DFT results

A Si dangling bond (backed by three Si, a model of the Pb1 centre) with added O near the interface of Si4O5N2 on Si(001) (1.1 Å into the Si from interface 2) was studied in HISS (remark: one site in one model; the site was built around H, so may be tight; a lower structure may be missing; the passivant also bonds to other atoms; a nearby site is lower; a lower state of another sort isn't counted; includes a wider rearrangement of the stack; not checked against measurements), where its binding energy E$_b$ referenced to an isolated O atom, positive for a bound state, with the defect charge unchanged at +1 equals 4.69 eV, its binding energy E$_b$ referenced to an isolated O atom, positive for a bound state, with the defect charge unchanged at 0 equals 4.57 eV and its binding energy relative to an isolated O atom with the Fermi level at the Si valence band maximum (positive = bound) equals 4.69 eV.

Within HISS, a regular Si-Si bond with added O near the interface of nitrided SiO2 on Si(001) (1.2 Å into the Si from interface 1) (remark: one site in one model; not checked against measurements) is found to have a binding energy E$_b$ referenced to an isolated O atom, positive for a bound state, with the defect charge unchanged at 0 of 7.22 eV, a binding energy relative to an isolated O atom with the Fermi level at the Si valence band maximum (positive = bound) of 7.22 eV, an oxygen binding energy referenced to the free atom for a Fermi level in the middle of the silicon band gap (positive when bound) of 7.22 eV and an oxygen binding energy referenced to the free atom for a Fermi level at the silicon conduction band edge (positive when bound) of 7.22 eV.

a Si dangling bond (backed by two Ge and one O) with added O near the interface of HfO2/SiO2 on Si0.75Ge0.25(001) strained to Si (d = 0.4 Å from interface 4 into Si$_{0.75}$Ge$_{0.25}$, lower Si$_{0.75}$Ge$_{0.25}$(001)/SiO$_2$ interface) was studied in HSE06 (remark: one site in one model; the site was built around H, so may be tight; a lower structure may be missing; not checked against measurements), where its binding energy E$_b$ referenced to an isolated O atom, positive for a bound state, with the defect charge unchanged at +1 equals 5.68 eV and its binding energy E$_b$ referenced to an isolated O atom, positive for a bound state, with the defect charge unchanged at 0 equals 5.67 eV.